| formula | symmetry | functional | conduction-band effective mass along a [m_e] | electron effective mass m_e* along the b direction [m_e] | conduction-band effective mass along c [m_e] |
|---|---|---|---|---|---|
| Cs₂Co₂PtSe₄ | Fmmm | r2SCAN+rVV10 | 0.87 | 2.1 | 4.0 |